First-principles data

the aqueous cleavage of the Si-O bond of Si(CH2SiH3)(OH)2-OSiH3 (a cluster model of a low-k film or a silane's monolayer) by OH⁻, 3 further explicit waters, etchant at 1 mol/L, associative path
functional: LC-ωPBE-D3(BJ)/SMD//B3LYP-D4
remark: this method missed its lab check; the change with temperature is unreliable
per-bond log10 TST rate (rate in s⁻¹) for 1 M etchant at T = 80 °C: 2.3

Cl-covered Si(001)-2×1, reaction H(g) + Cl* → HCl(g) (abstraction by a radical) at a surface Si atom, 2.36 nm² cell
functional: transition-state theory on r²SCAN+rVV10
remark: this method missed its lab check on barriers
lg(r/s⁻¹) per free surface site, gas → TS, 1 Torr, 400 °C: 4.5
lg(r/s⁻¹) per free surface site, gas → TS, 1 Torr, 600 °C: 4.9
lg(r/s⁻¹) per free surface site, gas → TS, 1 Torr, 800 °C: 5.1
lg(r/s⁻¹) per free surface site, gas → TS, 1 Torr, 1000 °C: 5.3

anatase TiO2 with 1 Hf for Ti in 16 formula units, stress-free, space group P-4m2, the ideal anatase cell's axes a ≤ b
functional: r²SCAN+rVV10
remark: this method missed its lab check
soft-mode frequency along the a axis: 236 1/cm
soft-mode frequency along the b axis: 236 1/cm
polar soft-mode frequency ω_SM along c: 327 1/cm
a-axis soft-mode contribution normalized to the a-axis ionic dielectric constant: 0.65
relative contribution of the soft mode to the lattice dielectric constant along b: 0.65
soft-mode fraction of the ionic dielectric tensor component ε_ion,cc: 0.36

4H-silicon carbide, point defect Be_Si, at a hexagonal (h) Si lattice site, total spin moment 2 μB in the 0 charge state and 1 μB in the -1 charge state
functional: HISS
remark: the spin is unsure; from an extrapolated curve; such values missed their lab check
Franck–Condon energy E_FC in final charge state 0, from the ground-state geometry of initial charge state -1: 0.53 eV
Huang–Rhys factor for lattice relaxation after the charge-state change -1 → 0, evaluated in charge state 0: 9.3